First-principles data

TiSn2S3Se3 [R3] (+2% [11-20] uniaxial strain) was studied in r²SCAN+D3(BJ), where its energy relative to the unstrained structure equals 2.750 meV/atom and its longitudinal stress in uniaxial tension (+) or compression (−) equals 1.921 GPa. Within PET-OMat-S (machine-learned potential), alpha-tungsten monoboride ((110) biaxial strain, ε = +1%) is found to have an energy relative to the unstrained structure of 4.215 meV/atom and an average in-plane normal stress (+ tensile, − compressive) of 6.283 GPa. carbon (C) [C2/m] (-1% [100] uniaxial strain) was studied in MEAM (force field) (remark: doubtful: it relaxed to a cell whose proportions differ from the given one's by over 8%), where its energy relative to the unstrained structure equals 0.534 meV/atom and its longitudinal stress in uniaxial tension (+) or compression (−) equals -3.276 GPa. Within DFT-r2SCAN, Y3Sc3Al2N8 [R3m] (+1.5% [1-100] uniaxial strain) is found to have an energy relative to the unstrained structure of 2.157 meV/atom and a longitudinal stress in uniaxial tension (+) or compression (−) of 3.825 GPa. L12 PdCu3 [Pm-3m] (-1.5% uniaxial strain along [110]) was studied in DFT-r2SCAN, where its energy relative to the unstrained structure equals 1.576 meV/atom and its longitudinal stress in uniaxial tension (+) or compression (−) equals -2.823 GPa. Within PET-OMat-S+D3(BJ) (machine-learned potential), In2GaAlN4 [Amm2] (+1% [100] uniaxial strain) is found to have an energy relative to the unstrained structure of 0.849 meV/atom and a longitudinal stress in uniaxial tension (+) or compression (−) of 2.056 GPa. TiPt7 [I4/mmm] ((001) biaxial strain, ε = +0.5%) was studied in EAM (force field), where its energy relative to the unstrained structure equals 0.450 meV/atom and its average in-plane normal stress (+ tensile, − compressive) equals 0.933 GPa. Within Hartree-Fock+SOC, TaP [I41md] (+1% uniaxial strain along [001]) is found to have an energy relative to the unstrained structure of 1.511 meV/atom and a longitudinal stress in uniaxial tension (+) or compression (−) of 3.438 GPa. Mg4ZnSeTe4 [Cm] ((001) biaxial strain, ε = +2.25%) was studied in SevenNet-l3i5+D3(BJ) (machine-learned potential), where its energy relative to the unstrained structure equals 4.753 meV/atom and its average in-plane normal stress (+ tensile, − compressive) equals 1.095 GPa. Within SG4, niobium diphosphide (NbP2) [C2/m] (-3% biaxial strain parallel to (010), zero out-of-plane strain) is found to have an energy relative to the unstrained structure of 45.60 meV/atom and an average in-plane normal stress (+ tensile, − compressive) of -16.39 GPa. Within PET-OMat-S (machine-learned potential), IrGe4 [P3121] (-4.5% biaxial strain in the (0001) plane) is found to have an energy relative to the unstrained structure of 54.05 meV/atom and an average in-plane normal stress (+ tensile, − compressive) of -11.17 GPa. Within DFT-PBEsol, YMnFeGe2 [I-4m2] ((001) biaxial strain, ε = +0.75%) is found to have an energy relative to the unstrained structure of 0.779 meV/atom and an average in-plane normal stress (+ tensile, − compressive) of 1.368 GPa. V8Au [I4/mmm] (+1% [001] uniaxial strain) was studied in MACE-MPA-0 (machine-learned potential), where its energy relative to the unstrained structure equals 0.707 meV/atom and its longitudinal stress in uniaxial tension (+) or compression (−) equals 1.643 GPa. Within MACE-MPA-0 (machine-learned potential), Fe3Pt2Pd3 [P-4m2] ((001) biaxial strain, ε = +3%) is found to have an energy relative to the unstrained structure of 15.84 meV/atom and an average in-plane normal stress (+ tensile, − compressive) of 5.383 GPa. VCo5Ga6 [Immm] (+3% biaxial strain parallel to (010), zero out-of-plane strain) was studied in DFT-PBEsol (remark: doubtful), where its energy relative to the unstrained structure equals 24.30 meV/atom. ZnRhTe [F-43m] ((110) biaxial strain, ε = +1.2%) was studied in PET-OMAD-S (machine-learned potential), where its energy relative to the unstrained structure equals 1.540 meV/atom and its average in-plane normal stress (+ tensile, − compressive) equals 1.023 GPa.